Task: estimate the r²SCAN result for Na2Co(CO3)2 (R-3) (bands: r2scan).
Answer: frontier d-electron bandwidth W 2.14 eV, largest hopping integral in the frontier d bands 0.137 eV and frontier d-level spread 1.77 eV